Calculated properties

## IrCuBe2 in Fm-3m, neutral Cu vacancy
DFT-r2SCAN results
change in net magnetic moment per vacancy: 0.00 μB

## ordered MoSe0.5S1.5 in P21/m
r2SCAN+rVV10 results
net magnetic moment μ: 0.00 μB/atom

## Pb3TiO5 in P21, Li_i
the study of a defect (r2SCAN, against HSE06's band edges) results
defect formation energy (DFE) with E_F at the center of the band gap, under defect-favoring growth conditions: 0.96 eV
interstitial formation energy at mid-gap (elemental reference): -1.29 eV

## AgCuGeSe3(010) surface in Cc
DFT-r2SCAN results
remark: on (010), next to Ge and Se
r2SCAN E_act for surface dissociation of H2 (gas-phase initial state): 1.107 eV

## SrSc2O4(130) surface in Cmcm
DFT-r2SCAN results
γ_surf: 0.91 J/m^2

## Rb2AuSb in Cmcm
r2SCAN+rVV10 results
net magnetic moment μ: 0.00 μB/atom

## NiOsSb4(110) surface in P2/m
DFT-r2SCAN results
E_ad of H using r²SCAN: -0.53 eV
E_ad of O using r²SCAN: 1.10 eV
E_ads(H) − E_ads(O) (r2SCAN): -1.63 eV

## Sc2IrO6 in P42/mnm
DFT-r2SCAN results
formation energy per atom: -2.43 eV per atom

## CrCo5 in Amm2
DFT-r2SCAN results
ρ: 8.84 g/cm³
E_hull (compound itself excluded from the hull): 166 meV/atom
cohesive energy per atom: 4.35 eV per atom
total density of states (TDOS) at E_F: 0.86 per eV per atom

## Pt2Al3(01-11) surface in P-3m1
r2SCAN+rVV10 results
E_vac − E_F: 4.46 eV

## Y7CuMn8Te8O48 in P1
r2SCAN+U results
remark: the magnetic order is undecided
largest site-resolved magnetic moment: 3.35 μB
magnetization: 0.40 T
energy advantage of parallel spin alignment over the best alternative arrangement: 1 meV per magnetic atom

## monoclinic ZnMoO4
DFT-r2SCAN results
electronic dielectric permittivity ε_el (r2SCAN meta-GGA): 5.47

## Zr3TiN in C2/m
DFT-PBEsol results
net magnetic moment μ: 0.00 μB/atom

## V5Ge3(101) surface in I4/mcm
DFT-r2SCAN results
γ_surf: 1.79 J/m^2

## Ba8AgTa7O16N8 in P4mm
DFT-r2SCAN results
formation energy per atom: -2.33 eV per atom

## α-Sr3(PO4)2 in R-3m, (0001) surface
DFT-r2SCAN results
γ_surf: 0.63 J/m^2

## Ag8Cd3Ge4WTe12Se4 in Cm
r2SCAN+rVV10 results
V/N: 30.2 Å^3/atom

## Li4WO5 in I4
DFT-r2SCAN results
energy of the self-trapped hole level above the valence band maximum: 2.65 eV
E_ST (hole): 1.04 eV
energy level above the VBM of a hole self-trapped on O: 2.65 eV

## TiTa2C3 in Immm
DFT-r2SCAN results
remark: 100% if the elements aren't told apart
relative area of the most exposed facet family in the Wulff construction: 67 %

## Ag2SiSe3(100) surface in P21/c
DFT-r2SCAN results
γ_surf: 0.27 J/m^2

## Pr2Co15Al2(01-12) surface in R-3m
DFT-r2SCAN results
γ_surf: 1.90 J/m^2

## Fe4Ti2O9 in P-3
DFT-HSE06 results
computed smallest valence-to-conduction band separation at the same k-point: 1.14 eV

## ZnIn2GeN4 in Pmn21, species: N2, start: crystal
DFT-r2SCAN results
remark: the crystal is unstable
reaction energy for N2 evolution: 0.23 eV per molecule

## FeIn(BO3)2 in R-3
DFT-r2SCAN results
ρ: 4.93 g/cm³
E_hull (compound itself excluded from the hull): 6 meV/atom
cohesive energy per atom: 5.82 eV per atom